Simulation summary

When manganese sulfate (#15) is calculated with r2SCAN+U, the average QTAIM atomic volume of Mn is 12.5 Å^3, the average QTAIM atomic volume of S is 3.4 Å^3 and the average QTAIM atomic volume of O is 16.0 Å^3.
We ran r²SCAN on La2 Pd2 Sc1 (#127) and found that its average QTAIM atomic volume of La is 24.0 Å^3, its average QTAIM atomic volume of Sc is 20.3 Å^3 and its average QTAIM atomic volume of Pd is 28.8 Å^3.